First-principles data

* YSc₂InN (space group P4/mmm, tetragonal): DFT (LDA) (remark: doubtful: it includes the strain energy of another functional's geometry) mixing energy relative to Sc₃InN and Y₃InN in the Pm3̄m structure 28.76 meV/atom
* Y₂ScInN (space group P4/mmm, tetragonal): DFT (LDA) (remark: doubtful: it includes the strain energy of another functional's geometry) mixing energy relative to Sc₃InN and Y₃InN in the Pm3̄m structure 19.54 meV/atom